First-principles data

Formula, Space group, System, Theory, Remark, Result
amorphous SiO2 with 4.1 OH per nm², -, "GeCl4 adsorbed, 1.45 nm² cell", r2SCAN+rVV10, one patch of a glass that a learned potential made; the reference surface relaxed to a lower form; the slab has a lower form, "change in the cell's dipole moment on adsorption (positive if its positive end points outward) -0.09 e Å; zero-point correction to the adsorption energy, ΔE_ZPE 0.02 eV; harmonic adsorption entropy at 250 °C and 1 bar -152 J/(mol K)"
Ta substituting for one Al atom at a depth of 2.1 Å in Al/Ni-terminated NiAl(110), -, -, rev-vdW-DF2, this method missed its lab check on pure metals, "E_f(Ta_Al) with respect to solid Ta and Al 1.02 eV; E_seg (vs. equivalent site 4.2 Å deep, negative when this site is preferred) -0.32 eV"
adsorbed CH3 on Ir(111), -, -, r2SCAN+rVV10//rev-vdW-DF2, the same calculation in rev-vdW-DF2 missed its lab check, ΔE_ads (negative for stable adsorption) -2.16 eV; energy of formation from CH4(g) and H2(g) 0.19 eV
AlH2(N(CH3)3) adsorbate on Mo(110), -, -, RPBE//rev-vdW-DF2, "the same calculation in rev-vdW-DF2 missed its lab check; some starts fell apart, so it may be short-lived", "energy of formation from Al(s), CH4(g), NH3(g) and H2(g) 1.20 eV"
gas-phase negative ion formation via e⁻ + PH2Cl → PHCl⁻ + H, -, -, ωB97M-V//ωB97X-D3(BJ), not checked against measurements, 0 K thermochemical threshold energy 1.81 eV
bixbyite In2O3(111) ALD starting surface with 3.4 bridging hydroxyls (OH) per nm², -, "reaction O-H* + HfCl4 → O-HfCl3* + HCl (first ligand exchange), in-plane supercell area 1.78 nm²", transition-state theory on r2SCAN+rVV10, this method missed its lab check on barriers; the products lie above the transition state; the saddle may be that of another motion, common logarithm of the rate constant in s⁻¹ for the adsorbed reactant to cross the barrier at 100 °C -4.3; common logarithm of the rate constant in s⁻¹ for the adsorbed reactant to cross the barrier at 200 °C -0.4; common logarithm of the rate constant in s⁻¹ for the adsorbed reactant to cross the barrier at 300 °C 2.1; common logarithm of the rate constant in s⁻¹ for the adsorbed reactant to cross the barrier at 400 °C 3.8
clean (110) surface of tungsten, -, "reaction [S]* + Ru(tmm)(CO)3 → [S]Ru(tmm)(CO)2* + CO (Ru(tmm)(CO)3 = tricarbonyl(trimethylenemethane)ruthenium) at a full inhibitor layer of butanethiol (bound by BuSH → C4H9* + S* + ½ H2; 2.7 per nm²), less one molecule per cell,, in-plane cell area 1.48 nm²", optB88-vdW//r2SCAN+rVV10, not checked against measurements; a lower path may exist; the top may be a constrained point on the way into the layer, energy of the transition state with respect to the separated reactants -0.59 eV
the reaction CHNCH* → HCN* + CH* on Si-terminated CoSi2(111), -, -, harmonic transition-state theory on optB88-vdW//rev-vdW-DF2, the same calculation in rev-vdW-DF2 missed its lab check on barriers, "log10 of the forward rate constant in s⁻¹ at 200 °C 1.8; log10 of the forward rate constant in s⁻¹ at 300 °C 3.7; log10 of the forward rate constant in s⁻¹ at 400 °C 5.1; common logarithm of the rate constant of the back reaction in s⁻¹ per site, at 300 °C and unit coverages 7.3"
transition state in the aqueous cleavage of the Ge-H bond of Ge(GeH3)3-H (a cluster model of germanium) by F⁻, -, "3 further explicit waters, etchant at 1 mol/L, direct path with no adduct; at this point: Ge-F forms, Ge-H breaks and H transfer", ωB97M-V/SMD//B3LYP-D4, -, WBI of the Ge–H bond to the leaving group 0.20; IAO net charge q(Ge) of the central atom 0.41 e; leaving-hydrogen IAO charge -0.25 e; bond order (Wiberg) of the nascent Ge–F bond 0.44
amorphous InGaZnO4, -, "O atom (bonded to 2 In, 1 Ga and 1 Zn; 2.99 Å from the defect) at an O vacancy holding two H (charge +2; as one H on metal and a hydroxyl; the missing O was bonded to 1 In, 1 Ga and 1 Zn; nearest metals Ga at 1.8 Å, In at 2.4 Å, Zn at 2.5 Å, Zn at 3.0 Å and Ga at 3.6 Å)", DFT-r2SCAN, "not checked against measurements; a learned potential made the glass; without the cell's charged background, about 0.2 eV higher per unit of positive charge; with the core hole its sign may differ", "initial-state ΔBE(O 1s) vs. the O mean in the defect-free film 0.52 eV; initial-state contribution to the O 1s binding energy shift, referenced to the same atom with no defect present 0.20 eV"
gas-phase dissociation Ta(vinyl)F4⁺ → Ta(vinyl)F3⁺ + F, -, -, ωB97M-V//ωB97X-D3(BJ), not checked against measurements, 0 K dissociation energy 3.21 eV
an O vacancy near the interface of GeO2 on Ge(001), -, "2.5 Å into the amorphous GeO2 from interface 2, at a site bonded to 2 Ge, Fermi level at the VBM of Ge, against O2 molecules", HISS, one site in one model; not converged with the cell's size; not checked against measurements, defect formation energy in charge state +1 4.54 eV
gaseous RhI4, -, name: rhodium tetraiodide, CCSD(T)//ωB97X-D3(BJ), "not checked against measurements; a ground state's spin is unsure; probably a little low, as the bonds to iodine come out too short", anion VDE 4.13 eV
AlH2(CH3) surface species on an Al3Ta(110) slab with aluminum termination, -, -, rev-vdW-DF2, this method missed its lab check, "ΔE_ads (negative for stable adsorption) -2.18 eV; formation energy relative to Al(s), CH4(g) and H2(g) -0.60 eV"
Al(CH2CHCH2)Cl2 adsorbed on the Al/Co termination of CoAl(110), -, -, rev-vdW-DF2, "this method missed its lab check on binding energies; some starts fell apart, so it may be short-lived", adsorption free energy in the harmonic approximation at 200 °C and 10 Pa -1.51 eV; adsorption free energy in the harmonic approximation at 300 °C and 10 Pa -1.21 eV; adsorption free energy in the harmonic approximation at 400 °C and 10 Pa -0.91 eV
gaseous HfF4(NCMe), -, name: (acetonitrile)tetrafluorohafnium, PBE0-D3(BJ)//ωB97X-D3(BJ), not checked against measurements, VIE 12.63 eV; adiabatic ionisation energy to the rearranged cation 10.78 eV; EA_ad 0.84 eV; anion VDE 2.91 eV
pristine ruthenium (0001) substrate, -, "F atom (in F3W; bonded to W) of the adsorbed product of the step WF4* → WF3* + F* (earlier: WF6 dissociates at its bond to F, then the fragment gives F to the face), adsorption density 0.99 nm⁻²", RPBE ΔSCF on r2SCAN+rVV10 geometries, not checked against measurements; the product may have lower forms, F 1s XPS chemical shift referenced to F bonded to W in the free WF6 molecule after addition of the adsorbate-free surface's work function -4.66 eV
the gas-phase reaction Al(CH3CH(CH3)O)(CH3)2 + Si(OH)(NH2)3 → Al(CH3CH(CH3)O)(OSi(NH2)3)(CH3) + CH4, -, second reactant: a molecular model of a silanol on nitride; surface modeled: silicon nitride, PBE0-D3(BJ)//ωB97X-D3(BJ), not checked against measurements, enthalpic barrier at 298 K from infinitely separated reactants along the singlet reaction path -41.2 kJ/mol
Al, Fm-3m, "F-F pair (F off-centre on a vacant Al site), 108-site supercell", DFT-r2SCAN, "the two sharing one site, which wasn't tried, may be lower", distance between the two fluorine atoms in the most energetically favorable arrangement found 2.27 Å
free-standing 2H-WS2 monolayer with Se at the S site, -, -, dielectric-dependent range-separated hybrid r2SCAN, -, thermodynamically stable charge state with the Fermi level at mid-gap 0.00 e; sole stable charge state 0.00 e
gaseous GaF2Cl⁺, -, "doublet, cation of: chlorodifluorogallium", ωB97X-D3(BJ), -, ZPE correction 0.140 eV
"SiCl4/Rh(111), clean surface", -, "undissociated, 1.01 molecules/nm²", r2SCAN+rVV10, "at best metastable, as a reacted form is lower in r2SCAN+rVV10", sum of the net atomic Bader charges over the adsorbate 0.01 e; adsorption-induced work function change -0.90 eV
pre-reaction adduct of MoOCl4 with SiH(OSiH3)3 on the gas-phase route to MoO(Si(OSiH3)3)Cl3 + HCl, -, singlet; second reactant: a molecular model of a hydride; surface modeled: silica, ωB97M-V//ωB97X-D3(BJ), not checked against measurements, enthalpy relative to the separated reactants at 298 K -46.1 kJ/mol
"dissociative electron ionisation of an isolated NbCl5(PH3) molecule giving neutral NbCl4(PH3), Cl⁺ and 2 outgoing electrons", -, -, r2SCAN-D4//ωB97X-D3(BJ), not checked against measurements, 0 K thermochemical threshold energy 16.15 eV
diamond cubic elemental silicon, "Fd-3m, cubic", "pair made of a substitutional Au dopant and interstitial F, spin-polarized, total moment 0 μB at charge state +2 and 1 μB at charge state +1", HISS, it has rearranged away from the named sites, mass-weighted atomic displacement between the relaxed +2 and +1 charge states 2.64 amu^½ Å; largest shift in atomic position between the relaxed +2 and +1 charge states 0.16 Å
clean m-HfO2(-111), -, "C atom (bonded to 3 H and C; 2.3 Å above the adsorbate-free surface's top heavy atom) of intact adsorbed AlEt3, adsorption density 0.76 nm⁻²", HSE06 ΔSCF on r2SCAN+rVV10 geometries, "its lab check passed, but had no case like this", carbon 1s ionisation energy referred to the adsorbate-free surface's vacuum level after calibration against a single measured line 289.32 eV
pre-reactive complex for gas-phase ligand exchange between TaF5 and Al(C2H5)3 to form Ta(C2H5)F4 and Al(C2H5)2F, -, singlet state, r2SCAN-D4//ωB97X-D3(BJ), not checked against measurements, enthalpy relative to the separated reactants at 298 K -50.0 kJ/mol
a-InGaZnO (In:Ga:Zn = 1:1:4), -, "O atom (bonded to 1 In and 3 Zn; 3.19 Å from the defect) at an O vacancy (charge 0; the missing O was bonded to 1 In, 1 Ga and 2 Zn; nearest metals Ga at 1.6 Å, Zn at 1.7 Å, In at 2.4 Å, Zn at 2.6 Å and Zn at 3.3 Å)", DFT-r2SCAN, not checked against measurements; a learned potential made the glass; with the core hole its sign may differ, "initial-state ΔBE(O 1s) vs. the O mean in the defect-free film 0.03 eV; initial-state contribution to the O 1s binding energy shift, referenced to the same atom with no defect present 0.07 eV"
zinc blende GaN with Sc on 8.33% of the cation sites, -, "stress-free, one quasi-random Ga44Sc4N48 cell", DFT-PBEsol, -, lattice parameter a 4.527 Å
"clean W(110) vs. a-Si3N4, σ(NH2) = 4.3 nm⁻², σ(NH) = 4.3 nm⁻²", -, "initial uptake of tricarbonyl(cycloheptatriene)molybdenum after the inhibitor 3-hexyne (100 Pa; a full layer wherever it stays), precursor pressure at the surface 10 Pa", transition-state theory on optB88-vdW//r2SCAN+rVV10 (no better than guessing on published processes), "r2SCAN+rVV10 missed its lab check on sticking probabilities; first steps on ideal surfaces, not a film's selectivity; one patch of a glass that a learned potential made; the limits are for a further step that takes 1 s or no time; the slab has a lower form; this approach missed its lab check on selectivity; uptake on W(110) is rough", "lower bound on the orders of magnitude by which uptake is faster on W(110) than on Si3N4 at 150 °C -29.7; lower bound on the orders of magnitude by which uptake is faster on W(110) than on Si3N4 at 250 °C -24.6; lower bound on the orders of magnitude by which uptake is faster on W(110) than on Si3N4 at 350 °C -21.0; orders of magnitude by which uptake on W(110) is faster than on Si3N4 at 150 °C, upper limit -7.7; orders of magnitude by which uptake on W(110) is faster than on Si3N4 at 250 °C, upper limit -6.8; orders of magnitude by which uptake on W(110) is faster than on Si3N4 at 350 °C, upper limit -6.1"
the Al-terminated θ-CuAl2(110) / Si-terminated fluorite CoSi2(111) junction, -, "listed from the bottom up, matched at 4:7 surface cells, strained by up to 1.8%, each crystal's close-packed rows turned from the last one's by 9°", LAK + Landauer transport, the same calculation in r2SCAN missed its lab check on sharp joins of pure metals; an idealized interface; may not be converged; a lower structure may exist, resistance-area product 2.16 fΩ m²; average electron reflection probability R from the lower CuAl2 side 66.3 %; mean backscattering probability for electrons from the upper CoSi2 63.6 %; G/A (Landauer) 0.3003 ×10¹⁵ S/m²
amorphous SiBCN with 8% H (modelled as Si28B24N54C8H10), -, "one NH3 molecule, at one cell's bottleneck, in a ring of 3 Si, 4 B, 1 C and 6 N atoms, centred 1.67 Å from the nearest atom of the undisturbed glass, closest contact H to N 1.84 Å", PBE0-D3(BJ) on r2SCAN+rVV10 geometries, "not checked against measurements; the glass is a bond-switching model; for the intact gas, which may also react with the glass; a lower path may be missing", "activation energy for permeation, from the gas phase to the top of the easiest path through the glass 1.50 eV; energy barrier for diffusion along the easiest path through the glass (highest point minus lowest-energy site) 2.71 eV"